Computed values

r²SCAN+rVV10 predicts that the etch step (*Si)(*SiH)2Si• + CHF3(g) → (*Si)(*SiH)2SiF + CHF2(g) (the dangling bond taking F from CHF3) on Si(110), with one H on each top Si atom (1.25 nm² cell) has a final-state length of the newly formed Si–F bond of 1.62 Å. r²SCAN+rVV10 predicts that the etch step (*O)3SiF + HF(g) + NH3(g) → (*O)2SiF2 + *OH + NH3(g) (HF breaking the Si-O back bond, with NH3 as the proton's relay) on a-SiO2 slab carrying 1.4 free OH per nm² of surface (reacting Si: initial d(Si-F) = 1.58 Å, d(Si-O) = 1.62, 1.64, 1.66 Å, 1.66 Å bond broken, 1.45 nm² supercell) (remark: one patch of a glass that a learned potential made; one site of one small amorphous model; other bonds change too; the surface is metastable, as it has a lower form) has a final-state length of the newly formed Si–F bond of 1.59 Å and a final-state length of the newly formed O–H bond of 0.96 Å.